MACE-MPA-0 (machine-learned potential) gives ZnAsP [I212121] (remark: without LO-TO splitting) an ω<sub>max</sub>(Γ) of 285 1/cm.
MACE-MPA-0 (machine-learned potential) predicts that Co2 Ga2 La1 Zr1 [P-3m1] has a C<sub>44</sub> of 38.33 GPa, a Hill-averaged Poisson ratio of 0.271, a longitudinal wave velocity of the polycrystalline aggregate of 4.314 km s⁻¹, a v<sub>t</sub> (polycrystal) of 2.419 km s⁻¹ and a Debye temperature from elastic constants of 300.3 K.
TPSS gives Au2 Ba1 Sn2 [P2<sub>1</sub>/m] a theoretical E<sub>g</sub> of 0.0 eV.
PET-MAD-S 1.6+D3(BJ) (machine-learned potential) predicts that CsRb2Ir3S6 [Cm] (+2% biaxial strain in the (001) plane) (remark: without LO-TO splitting) has an ω<sub>max</sub>(Γ) of 337 1/cm.